First-principles data

Ca8Li6AlCd [Cmmm] by SevenNet-l3i5 (machine-learned potential) -> lowest optical-branch frequency at the BZ center (negative for an imaginary mode) 35.47 cm⁻¹
AgCo₃Ir₂ [P3m1, No. 156] by PET-OMat-S (machine-learned potential) -> lowest optical-branch frequency at the BZ center (negative for an imaginary mode) 47.11 cm⁻¹
TaCu [P4/nmm] by MACE-MPA-0 (machine-learned potential) -> lowest optical-branch frequency at the BZ center (negative for an imaginary mode) 64.65 cm⁻¹
Ag₂Au₆Mn [C2/m, No. 12] by PET-OMat-S (machine-learned potential) -> lowest optical-branch frequency at the BZ center (negative for an imaginary mode) 44.56 cm⁻¹
ZrMoNi2Si4 [P4mm] by PET-OMat-S (machine-learned potential) -> lowest optical-branch frequency at the BZ center (negative for an imaginary mode) 132.3 cm⁻¹
Cr₂U [Fd3̄m, No. 227] by r2SCAN -> lowest optical-branch frequency at the BZ center (negative for an imaginary mode) 70.42 cm⁻¹
PbMg₃SrN₄ [Cm, No. 8] by PET-OMat-S (machine-learned potential) -> lowest optical-branch frequency at the BZ center (negative for an imaginary mode) 42.83 cm⁻¹
C₁₆H₃₀Si₂ [P1̄, No. 2], at 1.5 GPa by r²SCAN+D3(BJ) -> lowest optical-branch frequency at the BZ center (negative for an imaginary mode) 64.43 cm⁻¹